First-principles data

Crystal & Space group & System & Method & Remark & Result \\
\hline
cubic Ge & Fd$\bar{3}$m, No. 227 & Cu interstitial at the 90° Shockley partial dislocation, Burgers vector 1/6⟨112⟩, line along ⟨110⟩, glide plane (111), core structure: glide set, with the double-period reconstruction, one defect per 16.1 Å of line & HSE06 on r2SCAN geometries & the same calculation in r2SCAN missed its lab check in Si; an electronic state is unsure & binding energy to the dislocation (positive = attractive) for a mid-gap Fermi level, charge state -1 at the core and +1 in the bulk 0.51 eV; dislocation binding energy of the defect with charge +1, positive if attractive 0.49 eV \\
cubic Si & Fd$\bar{3}$m, No. 227 & substitutional Pb on the Si site at the Lomer dislocation core, Burgers vector 1/2⟨110⟩, line along ⟨110⟩, glide plane (001), core structure: 5/7 ring, one defect per 15.4 Å of line & dielectric-dependent r2SCAN hybrid on r2SCAN geometries & the same calculation in r2SCAN missed its lab check; the crystal between the cell's cores is strongly sheared & dislocation binding energy of the defect with charge 0, positive if attractive 1.26 eV \\
cubic GaAs & F$\bar{4}$3m, No. 216 & As-site Te at the 30° Ga-core Shockley partial, Burgers vector 1/6⟨112⟩, line along ⟨110⟩, glide plane (111), core structure: glide set, with its core atoms paired along the line, one defect per 16.0 Å of line & r²SCAN & this method missed its lab check in Si; includes the potential of a charged line, which depends on the cell & segregation energy to the dislocation with E$_F$ at VBM + 0.18 eV, sign chosen so that positive means attraction 0.43 eV; segregation energy to the dislocation with E$_F$ at VBM + 0.88 eV, sign chosen so that positive means attraction 0.43 eV \\
hexagonal GaN & P6$_3$mc, No. 186 & O replacing N at a mixed edge–screw threading dislocation with an a+c Burgers vector, Burgers vector 1/3⟨11-23⟩, line along [0001], glide plane (1-100), lowest core structure found, one defect per 10.4 Å of line & r²SCAN & this method missed its lab check in Si; may not be converged with the cell's size; the clean core glided as it trapped holes & segregation energy to the dislocation with E$_F$ at VBM + 0.5 eV, sign chosen so that positive means attraction 1.32 eV; segregation energy to the dislocation with E$_F$ at VBM + 1.99 eV, sign chosen so that positive means attraction 1.67 eV \\
cubic Mo & Im$\bar{3}$m, No. 229 & He_i at the pure screw dislocation, b = (1/2)⟨111⟩,, Burgers vector 1/2⟨111⟩, line along ⟨111⟩, one defect per 8.1 Å of line & GGA-PBEsol & the same calculation in r2SCAN missed its lab check in other metals & dislocation binding energy E$_b$ (E$_b$ > 0 means attraction) 1.16 eV \\
SiC & F-43m & O on C's site at the Si core of the 30° Shockley partial, Burgers vector 1/6⟨112⟩, line along ⟨110⟩, glide plane (111), core structure: glide set, with its core atoms paired along the line, one defect per 12.3 Å of line & r²SCAN & this method missed its lab check in Si & dislocation binding energy of the defect with charge +2, positive if attractive 0.44 eV; dislocation binding energy of the defect with charge +1, positive if attractive 0.67 eV; dislocation binding energy of the defect with charge 0, positive if attractive 1.11 eV \\
W & Im-3m & Mg on W's site at the 1/2⟨111⟩ edge dislocation, Burgers vector 1/2⟨111⟩, line along ⟨112⟩, glide plane (110), one defect per 7.7 Å of line & r2SCAN on PBEsol geometries & this method missed its lab check & dislocation binding energy E$_b$ (E$_b$ > 0 means attraction) 1.01 eV \\